According to HSE06, wurtzite lithium bromide has a computed direct band gap of 6.15 eV. Experimentally, LiBr (NaCl structure, Fm-3m) has a band gap of 7.95 eV.